First-principles data

[r2SCAN+rVV10] Mo2Tl2TeO9 (space group P21/c): ΔEf = -1.7 eV/atom
[PBEsol] In16CdGe7Te32 (space group I-4): ΔEf = -0.1 eV/atom
[r²SCAN] AuPt2H2 (space group I4/mmm): ΔEf = 0.1 eV/atom
[r2SCAN+rVV10] Mg2BaCl6 (space group P-31m): ΔEf = -2.5 eV/atom
[HSE06+D3] InGeSe (space group R-3m): ΔEf = -0.4 eV/atom
[HSE06+D3] GeS2 (space group P21/c): ΔEf = -0.4 eV/atom; vs expt.: GeS2 (phase not stated): formation enthalpy = -125.4 kJ/mol (298 K)
[r²SCAN] Mg2MnWO6 (space group P21/c): ΔEf = -2.5 eV/atom
[r²SCAN] Ga12PtTb4 (space group Im-3m): ΔEf = -0.7 eV/atom